Computed values

## In<sub>2</sub>ClI (#123)
DFT-r2SCAN results
bulk modulus K: 17 GPa